Calculations on Al substituting for Ti (Al$_{Ti}$) in anatase TiO$_{2}$ [I4$_{1}$/amd] (spin state with total moment 2 μB for defect charge +1 and 1 μB for defect charge 0) with DD-r2SCAN + one-dimensional multiphonon theory with HSE06 coupling (remark: the same atoms are lower as another defect; from an extrapolated curve; other routes probably dominate; such values missed their lab check badly, and real capture can be far faster) yield a direct nonradiative multiphonon electron capture cross section at T = 300 K, initial charge state +1 of 1.2e-21 cm².

Calculations on substitutional Y (Y$_{C}$) in C [Fd$\bar{3}$m] (spin state with total moment 1 μB for defect charge +2 and 0 μB for defect charge +1) with HSE06 + one-dimensional multiphonon theory (remark: may be a broken-symmetry spin state; the spin is unsure; the carrier changes its orbital on the way; from an extrapolated curve; depends on where the coupling is taken; such values missed their lab check badly, and real capture can be far faster) yield a hole trapping cross-section at 300 K, direct multiphonon mechanism, trap charge +1 before capture of 3.8e-18 cm², a hole trapping cross-section at 150 K, direct multiphonon mechanism, trap charge +1 before capture of 4.3e-19 cm², a hole trapping cross-section at 450 K, direct multiphonon mechanism, trap charge +1 before capture of 9.5e-18 cm², a direct multiphonon hole capture coefficient at 300 K for the defect in charge state +1 of 5.7e-11 cm³/s and a local Arrhenius activation energy of the cross-section for capturing a hole at charge +1, near 300 K of 0.07 eV.

With r2SCAN + one-dimensional multiphonon theory with HSE06 coupling, we obtain for P substituting for O (P$_{O}$) in ZnO (spin state with total moment 0 μB for defect charge +7 and 1 μB for defect charge +6) (remark: it has rearranged away from the named sites; the same atoms are lower as another defect; an unsure charge correction; one vibration describes it poorly; one charge would lose its carrier to a band; from an extrapolated curve; other routes probably dominate; such values missed their lab check badly, and real capture can be far faster) a direct nonradiative multiphonon electron capture cross section at T = 300 K, initial charge state +7 of 4e-15 cm².

With HSE06 + one-dimensional multiphonon theory, we obtain for As substituting for N (As$_{N}$) in AlN (spin state with total moment 2 μB for defect charge +2 and 1 μB for defect charge +1) (remark: the spin is unsure; other routes probably dominate; such values missed their lab check badly, and real capture can be far faster) a hole trapping cross-section at 300 K, direct multiphonon mechanism, trap charge +1 before capture of 6.5e-21 cm², a hole trapping cross-section at 150 K, direct multiphonon mechanism, trap charge +1 before capture of 8.9e-22 cm², a hole trapping cross-section at 450 K, direct multiphonon mechanism, trap charge +1 before capture of 1.5e-20 cm², a direct multiphonon hole capture coefficient at 300 K for the defect in charge state +1 of 6e-14 cm³/s and a local Arrhenius activation energy of the cross-section for capturing a hole at charge +1, near 300 K of 0.06 eV.

With r2SCAN + one-dimensional multiphonon theory with HSE06 coupling, we obtain for a Si–Si defect pair (Si$_{Hf}$–Si$_{Hf}$) in monoclinic HfO$_{2}$ [P2$_{1}$/c] (spin state with total moment 1 μB for defect charge +1 and 0 μB for defect charge 0) (remark: the host also self-traps holes; from an extrapolated curve; such values missed their lab check badly, and real capture can be far faster) a hole trapping cross-section at 300 K, direct multiphonon mechanism, trap charge 0 before capture of 7.4e-18 cm².

Calculations on Ir substituting for In (Ir$_{In}$) in bixbyite In$_{2}$O$_{3}$ [Ia$\bar{3}$] (In site with 6 O ligands, mean bond length 2.18 Å, net spin moment 2 μB when the charge is +2 and 1 μB when it is +1) with DD-r2SCAN + one-dimensional multiphonon theory with HSE06 coupling (remark: from an extrapolated curve; other routes probably dominate; such values missed their lab check badly, and real capture can be far faster) yield a direct nonradiative multiphonon electron capture cross section at T = 300 K, initial charge state +2 of 1.2e-17 cm².

Calculations on B on Si's site next to O on N's site in β-Si3N4 [P63/m] (on the N site with 3 Si neighbours at a mean 1.74 Å, net spin 1 μB at charge -1 and 0 μB at charge -2, in a metastable form at charge -2) with r2SCAN + one-dimensional multiphonon theory with HSE06 coupling (remark: one charge is never the lowest (negative U); the pair isn't bound at some charges; such values missed their lab check badly, and real capture can be far faster) yield a direct nonradiative multiphonon electron capture cross section at T = 300 K, initial charge state -1 of 7.9e-21 cm².

With DD-r2SCAN + one-dimensional multiphonon theory with HSE06 coupling, we obtain for a Pt–Al defect pair (Pt$_{Si}$–Al$_{Si}$) in Si (spin state with total moment 1 μB for defect charge 0 and 0 μB for defect charge -1) (remark: the spin is unsure; from an extrapolated curve; other routes probably dominate; such values missed their lab check badly, and real capture can be far faster) a direct nonradiative multiphonon electron capture cross section at T = 300 K, initial charge state 0 of 6.6e-18 cm².

With HISS + one-dimensional multiphonon theory with HSE06 coupling, we obtain for B substituting for Be (B$_{Be}$) in wurtzite BeO [P6$_{3}$mc] (spin state with total moment 1 μB for defect charge 0 and 0 μB for defect charge -1) (remark: one charge is never the lowest (negative U); such values missed their lab check badly, and real capture can be far faster) a direct nonradiative multiphonon electron capture cross section at T = 300 K, initial charge state 0 of 3.5e-15 cm².

Calculations on Zn substituting for Zr (Zn$_{Zr}$) in monoclinic ZrO$_{2}$ [P2$_{1}$/c] (spin state with total moment 2 μB for defect charge +2 and 1 μB for defect charge +1) with HISS + one-dimensional multiphonon theory with HSE06 coupling (remark: the same atoms are lower as another defect; one charge is never the lowest (negative U); the host also self-traps holes; such values missed their lab check badly, and real capture can be far faster) yield a hole trapping cross-section at 300 K, direct multiphonon mechanism, trap charge +1 before capture of 1.4e-16 cm².

With HSE06 + one-dimensional multiphonon theory, we obtain for Ca substituting for Y (Ca$_{Y}$) in cubic Y$_{2}$O$_{3}$ [Ia$\bar{3}$] (Y site with 6 O ligands, mean bond length 2.28 Å, net spin moment 1 μB when the charge is 0 and 0 μB when it is -1) (remark: the same atoms are lower as another defect; the host also self-traps holes; from an extrapolated curve; near or past the s-wave limit, so it only shows fast capture; such values missed their lab check badly, and real capture can be far faster) a hole trapping cross-section at 300 K, direct multiphonon mechanism, trap charge -1 before capture of 4.7e-14 cm², a hole trapping cross-section at 150 K, direct multiphonon mechanism, trap charge -1 before capture of 7e-14 cm², a hole trapping cross-section at 450 K, direct multiphonon mechanism, trap charge -1 before capture of 3.7e-14 cm², a direct multiphonon hole capture coefficient at 300 K for the defect in charge state -1 of 3.2e-07 cm³/s and a local Arrhenius activation energy of the cross-section for capturing a hole at charge -1, near 300 K of -0.01 eV.

With r2SCAN + one-dimensional multiphonon theory with HSE06 coupling, we obtain for a vacancy–S defect pair (V$_{O}$–S$_{O}$) in β-Ga$_{2}$O$_{3}$ [C2/m] (3-fold Ga-coordinated O site (mean distance 1.91 Å) and 3-fold Ga-coordinated O site (mean distance 1.91 Å), total magnetic moment 1 μB for q = +1 and 0 μB for q = 0, metastable configuration for q = 0) (remark: one charge is never the lowest (negative U); the host also self-traps holes; from an extrapolated curve; such values missed their lab check badly, and real capture can be far faster) a hole trapping cross-section at 300 K, direct multiphonon mechanism, trap charge 0 before capture of 4.4e-16 cm².

With HSE06 + one-dimensional multiphonon theory, we obtain for a B–As defect pair (B$_{C}$–As$_{Si}$) in 4H-SiC [P6$_{3}$mc] (on the quasi-cubic site of C and the quasi-cubic site of Si, net spin 1 μB at charge +1 and 0 μB at charge 0) (remark: the carrier changes its orbital on the way; near or past the s-wave limit, so it only shows fast capture; such values missed their lab check badly, and real capture can be far faster) a hole trapping cross-section at 300 K, direct multiphonon mechanism, trap charge 0 before capture of 2e-14 cm², a hole trapping cross-section at 150 K, direct multiphonon mechanism, trap charge 0 before capture of 2.9e-14 cm², a hole trapping cross-section at 450 K, direct multiphonon mechanism, trap charge 0 before capture of 1.7e-14 cm², a direct multiphonon hole capture coefficient at 300 K for the defect in charge state 0 of 1.9e-07 cm³/s and a local Arrhenius activation energy of the cross-section for capturing a hole at charge 0, near 300 K of -0.01 eV.

Calculations on Ag substituting for Si (Ag$_{Si}$) in low quartz (SiO$_{2}$) (total magnetization (μB): 1 for q = -2, 0 for q = -3, metastable minimum for q = -2) with r2SCAN + one-dimensional multiphonon theory with HSE06 coupling (remark: an unsure charge correction; one vibration describes it poorly; the repulsion is overstated; such values missed their lab check badly, and real capture can be far faster) yield a direct nonradiative multiphonon electron capture cross section at T = 300 K, initial charge state -2 of 5e-23 cm².

Calculations on O substituting for As (O$_{As}$) in GaAs (spin state with total moment 1 μB for defect charge 0 and 0 μB for defect charge -1) with HISS + one-dimensional multiphonon theory with HSE06 coupling (remark: one charge is never the lowest (negative U); one vibration describes it poorly; from an extrapolated curve; such values missed their lab check badly, and real capture can be far faster) yield a hole trapping cross-section at 300 K, direct multiphonon mechanism, trap charge -1 before capture of 3.7e-14 cm².

Calculations on In on Ga's site next to interstitial N in wurtzite GaN [P63mc] (net spin 1 μB at charge +2 and 2 μB at charge +1) with DD-r2SCAN + one-dimensional multiphonon theory with HSE06 coupling (remark: the pair isn't bound at some charges; depends on where the coupling is taken; such values missed their lab check badly, and real capture can be far faster) yield a hole trapping cross-section at 300 K, direct multiphonon mechanism, trap charge +1 before capture of 3.4e-17 cm².

Calculations on a vacancy–B defect pair (V$_{Si}$–B$_{Si}$) in zinc blende Si$_{0.5}$Ge$_{0.5}$ [F$\bar{4}$3m] (ordered-alloy cell, N↑ − N↓ equivalent to 1 μB with defect charge -2 and 0 μB with defect charge -3) with HISS + one-dimensional multiphonon theory with HSE06 coupling (remark: the spin is unsure; the same atoms are lower as another defect; a lower electronic state was found; the pair isn't bound at some charges; such values missed their lab check badly, and real capture can be far faster) yield a direct nonradiative multiphonon electron capture cross section at T = 300 K, initial charge state -2 of 9.9e-19 cm².

With HSE06 + one-dimensional multiphonon theory, we obtain for Pd on Cd's site in zinc-blende CdTe [F-43m] (net spin 3 μB at charge +1 and 2 μB at charge 0) (remark: near or past the s-wave limit, so it only shows fast capture; such values missed their lab check badly, and real capture can be far faster) a hole trapping cross-section at 300 K, direct multiphonon mechanism, trap charge 0 before capture of 3.9e-14 cm², a hole trapping cross-section at 150 K, direct multiphonon mechanism, trap charge 0 before capture of 7.3e-14 cm², a hole trapping cross-section at 450 K, direct multiphonon mechanism, trap charge 0 before capture of 2.7e-14 cm², a direct multiphonon hole capture coefficient at 300 K for the defect in charge state 0 of 5.1e-07 cm³/s and a local Arrhenius activation energy of the cross-section for capturing a hole at charge 0, near 300 K of -0.02 eV.

With r2SCAN + one-dimensional multiphonon theory with HSE06 coupling, we obtain for C substituting for O (C$_{O}$) in α-Al$_{2}$O$_{3}$ (total magnetization (μB): 1 for q = -1, 0 for q = -2, metastable minimum for q = -2) (remark: other routes probably dominate; such values missed their lab check badly, and real capture can be far faster) a direct nonradiative multiphonon electron capture cross section at T = 300 K, initial charge state -1 of 5.2e-23 cm².

With DD-r2SCAN + one-dimensional multiphonon theory with HSE06 coupling, we obtain for N in an interstitial position (N$_{i}$) in ordered Hf$_{0.5}$Zr$_{0.5}$O$_{2}$ [Pc] (total magnetization (μB): 0 for q = +5, 1 for q = +4, metastable minimum for q = +4) (remark: one charge is never the lowest (negative U); an unsure charge correction; the carrier changes its orbital on the way; one vibration describes it poorly; a lower structure may be missing; from an extrapolated curve; other routes probably dominate; near or past the s-wave limit, so it only shows fast capture; such values missed their lab check badly, and real capture can be far faster) a direct nonradiative multiphonon electron capture cross section at T = 300 K, initial charge state +5 of 3.4e-14 cm².

Calculations on Cd on Sn's site in rutile SnO2 [P42/mnm] (net spin 1 μB at charge -1 and 0 μB at charge -2) with DD-r2SCAN + one-dimensional multiphonon theory with HSE06 coupling (remark: such values missed their lab check badly, and real capture can be far faster) yield a direct nonradiative multiphonon electron capture cross section at T = 300 K, initial charge state -1 of 3.9e-24 cm².

With HISS + one-dimensional multiphonon theory with HSE06 coupling, we obtain for Tc substituting for Ti (Tc$_{Ti}$) in tetragonal SrTiO$_{3}$ (spin state with total moment 3 μB for defect charge 0 and 2 μB for defect charge -1) (remark: depends on the cell's size; may include a distortion of the host itself; such values missed their lab check badly, and real capture can be far faster) a direct nonradiative multiphonon electron capture cross section at T = 300 K, initial charge state 0 of 6e-16 cm².

With r2SCAN + one-dimensional multiphonon theory with HSE06 coupling, we obtain for a Zn–N defect pair (Zn$_{Ga}$–N$_{O}$) in InGaZnO$_{4}$ [P2/m] (cation-ordered structure, O site coordinated by 2 Ga + 2 Zn, average distance 1.99 Å, total magnetic moment 2 μB for q = 0 and 1 μB for q = -1, metastable configuration for q = -1) (remark: one charge is never the lowest (negative U); the pair isn't bound at some charges; other routes probably dominate; depends on where the coupling is taken; such values missed their lab check badly, and real capture can be far faster) a direct nonradiative multiphonon electron capture cross section at T = 300 K, initial charge state 0 of 2.6e-19 cm².

Calculations on P substituting for Si (P$_{Si}$) in Si$_{2}$N$_{2}$O [Cmc2$_{1}$] (spin state with total moment 1 μB for defect charge 0 and 0 μB for defect charge -1) with r2SCAN + one-dimensional multiphonon theory with HSE06 coupling (remark: one charge is never the lowest (negative U); it has rearranged away from the named sites; one vibration describes it poorly; other routes probably dominate; such values missed their lab check badly, and real capture can be far faster) yield a hole trapping cross-section at 300 K, direct multiphonon mechanism, trap charge -1 before capture of 1.2e-17 cm².